We ran r2SCAN+rVV10 on a-B₀.₅₆Y₀.₂₄Si₀.₂O₁.₆ (remark: a learned potential made the glass) and found that its density (d) is 3.013 g/cm3, its modulus of elasticity in tension is 60.7 GPa, its average cation CN is 4.19, its average bond length d_avg is 1.801 Å and its ΔEf is -2.95 eV atom⁻¹.
When a-Si₀.₈La₀.₂Ox is calculated with a learned potential, the mass per unit volume is 3.035 g/cm3, the atomic number density is 65.72 atoms/nm³ and the average cation coordination is 4.521.
We ran r2SCAN+rVV10 on a-Ge₀.₄S₀.₃Sb₀.₁₅Sn₀.₁₅ (remark: a learned potential made the glass) and found that its density (d) is 4.888 g/cm3, its modulus of elasticity in tension is 43.0 GPa, its mean coordination is 3.27, its average bond length d_avg is 2.564 Å and its ΔEf is -0.0739 eV atom⁻¹.
When a-Te₀.₆₃S₀.₂₃As₀.₀₇Ge₀.₀₇ is calculated with r2SCAN+rVV10 (remark: a learned potential made the glass), the density (d) is 4.916 g/cm3, the modulus of elasticity in tension is 18.2 GPa, the mean coordination is 2.36, the average bond length d_avg is 2.609 Å and the ΔEf is 0.0289 eV atom⁻¹.
We ran r2SCAN+rVV10 on amorphous Sb60Si10S30 (remark: a learned potential made the glass) and found that its density (d) is 4.734 g/cm3, its modulus of elasticity in tension is 24.3 GPa, its mean coordination is 2.88, its average bond length d_avg is 2.640 Å and its ΔEf is -0.144 eV atom⁻¹.
We ran r2SCAN+rVV10 on a-Nb₀.₅La₀.₃₅Hf₀.₁₅O₂.₀₇ (remark: a learned potential made the glass) and found that its density (d) is 5.925 g/cm3, its modulus of elasticity in tension is 84.3 GPa, its average cation CN is 6.41, its average bond length d_avg is 2.212 Å and its ΔEf is -3.34 eV atom⁻¹.
When amorphous Zn71Si23Ga6 oxide is calculated with r2SCAN+rVV10 (remark: a learned potential made the glass), the density (d) is 4.573 g/cm3, the modulus of elasticity in tension is 82.8 GPa, the average cation CN is 4.10, the average bond length d_avg is 1.897 Å and the ΔEf is -2.01 eV atom⁻¹.
We ran r2SCAN+rVV10 on a-Ge₀.₃₅Se₀.₃₁Te₀.₂₅Sb₀.₀₉ (remark: a learned potential made the glass) and found that its density (d) is 5.176 g/cm3, its modulus of elasticity in tension is 25.7 GPa, its mean coordination is 2.82, its average bond length d_avg is 2.603 Å and its ΔEf is -0.0660 eV atom⁻¹.
When Cu₀.₇₃La₀.₁₆Ni₀.₁₁ amorphous alloy is calculated with DFT-r2SCAN (remark: a learned potential made the glass), the density (d) is 8.083 g/cm3, the average bond length d_avg is 2.755 Å and the ΔEf is -0.0561 eV atom⁻¹.
We ran r2SCAN+rVV10 on a-Si₀.₅Al₀.₃₃Y₀.₁₇O₁.₇₅ (remark: a learned potential made the glass) and found that its density (d) is 3.027 g/cm3, its modulus of elasticity in tension is 89.7 GPa, its average cation CN is 4.54, its average bond length d_avg is 1.850 Å and its ΔEf is -3.18 eV atom⁻¹.
When amorphous silicon aluminum oxynitride (Si₀.₉₅Al₀.₀₅O₁.₁₃₆N₀.₅₅₉) is calculated with r2SCAN+rVV10 (remark: a learned potential made the glass), the density (d) is 2.557 g/cm3, the modulus of elasticity in tension is 122 GPa, the average cation CN is 3.99, the average bond length d_avg is 1.677 Å and the ΔEf is -2.23 eV atom⁻¹.
We ran r2SCAN+rVV10 on a-Ta₀.₅₅Hf₀.₂₇Al₀.₁₈O₂.₁₉ (remark: a learned potential made the glass) and found that its density (d) is 7.583 g/cm3, its modulus of elasticity in tension is 113 GPa, its average cation CN is 5.69, its average bond length d_avg is 1.986 Å and its ΔEf is -3.22 eV atom⁻¹.
When amorphous W50Ir40Pt10 is calculated with DFT-r2SCAN (remark: a learned potential made the glass), the density (d) is 19.94 g/cm3, the mean coordination is 12.0, the average bond length d_avg is 2.802 Å and the ΔEf is 0.0373 eV atom⁻¹.
We ran DFT-r2SCAN on W₀.₅₉Ir₀.₃₁Pt₀.₁ amorphous alloy (remark: a learned potential made the glass) and found that its density (d) is 19.72 g/cm3, its mean coordination is 12.2, its average bond length d_avg is 2.813 Å and its ΔEf is 0.0884 eV atom⁻¹.
We ran DFT-r2SCAN on amorphous Co83B11Mo6 (remark: a learned potential made the glass) and found that its density (d) is 8.736 g/cm3, its mean coordination is 12.4, its average bond length d_avg is 2.476 Å and its ΔEf is 0.102 eV atom⁻¹.
We ran DFT-r2SCAN on amorphous Co61Ni27Hf12 (remark: a learned potential made the glass) and found that its density (d) is 10.15 g/cm3, its mean coordination is 12.4, its average bond length d_avg is 2.567 Å and its ΔEf is -0.0407 eV atom⁻¹.